Calculated properties

With MACE-MPA-0 (machine-learned potential), we obtain for SnPb7 in Pmm2, No. 25 a lowest ω_opt(Γ) (< 0 if imaginary) of 11.19 cm^-1.

Calculations on PdSi2 in I4/mcm, No. 140 with PBEsol yield a lowest ω_opt(Γ) (< 0 if imaginary) of 77.76 cm^-1.

Calculations on tetragonal BaO2 in I4/mmm with PBE+D3(BJ) yield a lowest ω_opt(Γ) (< 0 if imaginary) of 152.7 cm^-1, a direction-averaged optical dielectric constant of 3.555, a long-wavelength index of refraction (isotropic average) of 1.885 and a birefringence Δn (ne − no) of 0.060. In experiments on it, the refractive index is 1.775 (at 589 nm, middle principal value).

Calculations on lanthanum orthoarsenate in I4_1/amd, No. 141 with PET-OMat-S+D3(BJ) (machine-learned potential) yield a lowest ω_opt(Γ) (< 0 if imaginary) of 86.55 cm^-1.

Calculations on Mg2MoAs2F in P-6m2, No. 187 with PET-MAD-S 1.6 (machine-learned potential) yield a lowest ω_opt(Γ) (< 0 if imaginary) of 82.73 cm^-1.

Calculations on thallium bismuth disulfide in R-3m, No. 166 (-2.4% uniaxial deformation along [11-20]) with PBEsol yield a lowest ω_opt(Γ) (< 0 if imaginary) of 42.97 cm^-1.

With vdW-DF2, we obtain for PdFe2 in Immm (remark: doubtful: it relaxed to a cell whose proportions differ from the given one's by over 8%) a lowest ω_opt(Γ) (< 0 if imaginary) of 125.8 cm^-1.

Calculations on Co4MgGe in P-6m2, No. 187 with SevenNet-l3i5 (machine-learned potential) yield a lowest ω_opt(Γ) (< 0 if imaginary) of -96.01 cm^-1.

With PBEsol, we obtain for TaNbP2 in Imm2, No. 44 (+3% isotropic strain within the (100) plane) a lowest ω_opt(Γ) (< 0 if imaginary) of 157.6 cm^-1.

With SevenNet-0 (machine-learned potential), we obtain for Mg3GaN in Pm-3m, No. 221 a lowest ω_opt(Γ) (< 0 if imaginary) of 91.14 cm^-1.

With PBEsol, we obtain for platinum ditelluride in P-3m1, No. 164 (-1% isotropic strain within the (10-10) plane) a lowest ω_opt(Γ) (< 0 if imaginary) of 106.3 cm^-1.

With PBEsol, we obtain for ZnPbSTe in R3m, No. 160 a lowest ω_opt(Γ) (< 0 if imaginary) of 40.99 cm^-1.